Computed values

Formula & Case & Functional & Remark & Result \\
\hline
aqueous-phase scission by OH⁻ of the Si–O linkage in the Si(OH)$_{3}$–OB(OH)$_{3}$⁻ cluster representing borosilicate glass & 3 additional explicit H₂O, etchant at 1 mol L⁻¹, associative reaction path & PBE0-D3(BJ)/SMD//B3LYP-D4 & this method missed its lab check; the change with temperature is unreliable; continuum solvation is poor at so high a charge & log10(k$_{Eyring}$/s⁻¹) per bond at 80 °C with 1 mol/L etchant 1.3 \\
HF-induced Si–N bond rupture in SiH$_{3}$–NHSiH$_{3}$ (a model compound for polysilazane or hydrogen-rich nitride) in aqueous media & 3 additional explicit H₂O, etchant at 1 mol L⁻¹, associative reaction path & LC-ωPBE-D3(BJ)/SMD//B3LYP-D4 & this method missed its lab check; the change with temperature is unreliable; ωB97M-V's Si-N barriers are far below those from measured etch rates & log10(k$_{Eyring}$/s⁻¹) per bond at 80 °C with 1 mol/L etchant 3.2 \\
the aqueous cleavage of the Si-C bond of SiF3-CH(SiH3)2 (a cluster model of SiC or SiCO) by HF2⁻ & 3 further explicit waters, etchant at 1 mol/L, associative path & r2SCAN-D4/SMD//B3LYP-D4 & this method missed its lab check; the change with temperature is unreliable & log10(k$_{Eyring}$/s⁻¹) per bond at 80 °C with 1 mol/L etchant -0.8 \\
nucleophilic cleavage of the Ge–H bond in GeH(GeH$_{3}$)$_{2}$–H (a cluster model for Ge) by the F⁻ anion in aqueous media & 1 further explicit water, etchant at 1 mol/L, direct path with no adduct & r2SCAN-D4/SMD//B3LYP-D4 & this method missed its lab check; the change with temperature is unreliable; with so few waters the separated reactants lie too high, so the etchant seems too reactive; ωB97M-V's barriers for Ge and SiGe are far above those from measured etch rates & log10(k$_{Eyring}$/s⁻¹) per bond at 80 °C with 1 mol/L etchant -8.2 \\
aqueous cleavage of the Si-O bond of Si(OPO(OH)2)(OSiH3)2-OSiH3 (a cluster model of SiO2) by HF with H3O⁺ & associative route in 1 M pre-associated etchant with 3 extra explicit solvent waters & PBE0-D3(BJ)/SMD//B3LYP-D4 & this method missed its lab check; the change with temperature is unreliable & log10 of the Eyring rate constant per bond (s⁻¹) at 80 °C and 1 M preassociated etchant 4.1 \\
Ge–Cl bond cleavage in Ge(OH)$_{3}$-Cl by OH⁻ in aqueous solution & 3 additional explicit H₂O, etchant at 1 mol L⁻¹, associative reaction path & PBE0-D3(BJ)/SMD//B3LYP-D4 & this method missed its lab check; the change with temperature is unreliable & log10(k$_{Eyring}$/s⁻¹) per bond at 80 °C with 1 mol/L etchant 6.8 \\
wet-etch step in which HCl in water breaks the In-P bond of the InP cluster model InCl$_{2}$(H$_{2}$O)-PH$_{2}$ & 3 extra explicit H2O, [preassociated etchant] = 1 M, via initial coordination of the entering group to the metal & PBE0-D3(BJ)/SMD//B3LYP-D4 & this method missed its lab check; the change with temperature is unreliable; the metal has fewer neighbors than in many solids, so may react far more easily than its film; the metal may hold too few waters; ωB97M-V's barriers on metals are below measured ones & log10 of the Eyring rate constant per bond (s⁻¹) at 80 °C and 1 M preassociated etchant 6.6 \\
reaction of the HF$_{2}$⁻ anion with SiF$_{3}$–OSiH$_{3}$ (model compound for SiO$_{2}$) that cleaves the Si–O linkage in water & 3 additional explicit H₂O, etchant at 1 mol L⁻¹, associative reaction path & LC-ωPBE-D3(BJ)/SMD//B3LYP-D4 & this method missed its lab check; the change with temperature is unreliable; rough, as its top isn't a saddle & log10(k$_{Eyring}$/s⁻¹) per bond at 80 °C with 1 mol/L etchant 7.1 \\
oxidation of the Si–Ge bond in Si(OSiH$_{3}$)(GeH$_{3}$)$_{2}$-GeH$_{3}$ (a cluster model of SiGe beneath its native oxide) by HO$_{2}$⁻ in aqueous solution & explicit solvation by 3 extra waters, 1 molar etchant, oxidation in more than one elementary step & PBE0-D3(BJ)/SMD//B3LYP-D4 & this method missed its lab check; the change with temperature is unreliable; rough, as its top isn't a saddle; ωB97M-V's barriers for Ge and SiGe are far above those from measured etch rates & log10(k$_{Eyring}$/s⁻¹) per bond at 80 °C with 1 mol/L etchant 7.1 \\
breaking of the Si-O bond in a cluster model of SiO$_{2}$, Si(OSiH$_{3}$)$_{2}$(OH)-OH, on reaction with F⁻ in the aqueous phase & 3 additional explicit H₂O, etchant at 1 mol L⁻¹, associative reaction path & r2SCAN-D4/SMD//B3LYP-D4 & this method missed its lab check; the change with temperature is unreliable & log10(k$_{Eyring}$/s⁻¹) per bond at 80 °C with 1 mol/L etchant -0.4 \\
F⁻ attack on the germanium model cluster Ge(OH)$_{3}$-GeH$_{3}$ with Ge–Ge bond rupture in aqueous solution & 3 additional explicit H₂O, etchant at 1 mol L⁻¹, associative reaction path & ωB97M-V/C-PCM//B3LYP-D4 & this method missed its lab check; the change with temperature is unreliable; ωB97M-V's barriers for Ge and SiGe are far above those from measured etch rates & log10(k$_{Eyring}$/s⁻¹) per bond at 80 °C with 1 mol/L etchant -5.5 \\
reaction of the HF$_{2}$⁻ anion with Si(OH)F$_{2}$–OSiH$_{3}$ (model compound for SiO$_{2}$) that cleaves the Si–O linkage in water & 1 further explicit water, etchant at 1 mol/L, associative path & ωB97M-V/C-PCM//B3LYP-D4 & this method missed its lab check; the change with temperature is unreliable; with so few waters the separated reactants lie too high, so the etchant seems too reactive & log10(k$_{Eyring}$/s⁻¹) per bond at 80 °C with 1 mol/L etchant 6.3 \\